Calculated properties

Q: What does DFT (LDA) give for wurtzite ZnO with Li on 25% of the cation sites and Sc on 25% of the cation sites (stress-free, one quasi-random Zn24Li12Sc12O48 cell) (remark: not checked against measurements)?
A: The longitudinal bulk acoustic wave velocity along the c axis, open circuit is 6.02 km s⁻¹.

Q: What does ωB97M-V//r2SCAN+rVV10 give for HNEt2 adsorbed on α-cristobalite SiO2(101) with 2.4 OSiMe3 and 2.4 OH per nm² (coverage 0.61 per nm², intact) (remark: not checked against measurements; distant slab atoms move, so it may depend on the cell's size; one of several forms of this termination)?
A: The E_slab+ads − E_slab − E_ads,free is -0.87 eV.

Q: What does hybrid DFT (HSE06) give for a threefold-coordinated Si atom bonded to two Si and one O near the interface in HfO2 on Si(001) with a nitrided SiO2 interlayer (depth 0.4 Å in the Si, upper (001) face against SiO2, interface 1) (remark: one site in one model; this method failed its lab check)?
A: The E(0/-1) − E_V, with E_V of Si is 1.11 eV, the (0/-1) charge transition level below the CBM of Si is 0.02 eV, the thermodynamic charge-state transition energy (0/-1) measured from the valence band top of amorphous SiO2 is 4.88 eV, the CTL (0/-1) depth below the a-SiO2 CBM is 2.60 eV, the thermodynamic charge-state transition energy (0/-1) measured from the valence band top of amorphous HfO2 is 4.18 eV and the CTL (0/-1) depth below the a-HfO2 CBM is 1.38 eV.

Task: estimate the ωB97M(2) with measured sublimation enthalpies and rev-vdW-DF2's formation energy of the solid result for the heterogeneous reaction MoCl4(gas) + 6 SiH2I2(gas) → MoSi2(solid) + SiCl4(gas) + 3 SiI4(gas) + 6 H2(gas) (remark: the same calculation in ωB97M-V missed its lab check).
Answer: ΔH_298K for the reaction -5.22 eV

Q: What does RPBE//rev-vdW-DF2 give for CH3N(CH3)CHC(CH3)(O)O* → CH3N(CH)CH3* + CH3C(O)O* on Cu(111)?
A: The activation energy from the adsorbed reactant is 0.41 eV.

Task: estimate the DFT (r2SCAN) result for an O atom (bonded to 3 In and 1 Zn at 2.04 to 2.23 Å) in a-InGaZnO4 model prepared by cooling at 270 K/ps (defect-free, melt-quenched sample 6) (remark: such values missed their lab check; a learned potential made the glass).
Answer: oxygen-17 quadrupolar coupling C_Q -3.60 MHz and asymmetry parameter η of the electric field gradient tensor 0.64

Task: estimate the DFT (PBEsol) result for an isolated [0001] nanowire with a diameter of 1.05 nm, made of Co (P6_3/mmc) (33-atom repeat unit) (remark: not checked against measurements).
Answer: energy per atom relative to the bulk crystal at 0 K 0.748 eV atom⁻¹ and effective surface energy γ_eff at 0 K (excess energy per nominal area) 3.03 J m⁻²

Task: estimate the r2SCAN on r2SCAN+rVV10 geometries result for a C atom (bonded to 3 H and Al) of intact adsorbed AlMe3 on hydroxylated (-111) surface of monoclinic HfO2 with 2.3 terminal and 2.3 bridging OH groups per nm² (coverage 0.76 × 10¹⁴ cm⁻²).
Answer: Bader effective charge of carbon in the ground state -0.60 e, final-state partial charge on C from Bader analysis, including the charge of the core hole -1.30 e and Bader electron gain ΔN of the adsorbate in response to core ionization (overestimates the transferred charge) 0.15

Task: estimate the LDA on PBEsol geometries result for randomly placed Ir vacancies in IrSi (Pnma) (3.0 per 100 lattice sites, or 6% of the Ir sites).
Answer: DOS at E_F 0.33 states/(eV atom)

Q: What does rev-vdW-DF2 give for TiF2 adsorbed on Al-terminated Al3Ti(110) (remark: this method missed its lab check)?
A: The formation energy with Ti(s), HF(g) and H2(g) as reference states is -3.75 eV.

Q: What does PBE0-D3(BJ)//ωB97X-D3(BJ) give for the gas-phase silylation IrCp(CO)2 + SiH4 → Ir(SiH3)(CO)2 + CpH (remark: not checked against measurements)?
A: The enthalpy change from reactants to products at 298 K is 140.9 kJ mol⁻¹.

Q: What does hybrid DFT (HSE06) give for O_{i}–C_{Si} in beta-Si3N4 (charge -1, spin 1/2, about C1 symmetry, nucleus: Si with 4 N at 1.71 to 1.74 Å, 1.71 Å from the atom with the most spin) (remark: this charge is never the stable one; the isotropic part lacks core polarization)?
A: The ²⁹Si a_iso is 31.7 MHz and the b(²⁹Si) (A∥ = a + 2b) is -1.28 MHz.